{"compound": "gas-phase ligand exchange Sc(MeCp)3 + Al(CH3)3 → Sc(MeCp)2(CH3) + Al(MeCp)(CH3)2", "method": "ωB97X-D3(BJ)", "Sc–C internuclear separation for the new bond in the first-listed product [Å]": 2.22, "MBO of the newly formed Sc–C bond in product 1": 1.02, "Hirshfeld charge q(Sc) in the first product [e]": 0.45, "interatomic distance R(Al-C) of the newly created bond in the second product [Å]": 2.25, "Al–C Mayer bond order in the second product (new bond)": 1.84, "q(Al) (Hirshfeld, second product) [e]": 0.49}
{"compound": "reactant complex of the gas-phase protolysis Sc(MeCp)3 + HCOOH → Sc(HCOO)(MeCp)2 + MeCpH", "system": "singlet; MeCpH: 1-methylcyclopentadiene", "method": "ωB97X-D3(BJ)", "r(Sc–C) of the scissile bond [Å]": 2.42, "Mayer bond order of the Sc–C bond broken in the reaction": 0.78, "r(H–O) of the scissile bond [Å]": 1.02, "Mayer bond order of the H–O bond broken in the reaction": 0.78, "distance between the Sc and O atoms that become bonded in the reaction [Å]": 2.17, "bond order (Mayer) of the Sc–O bond formed on going from reactants to products": 0.31}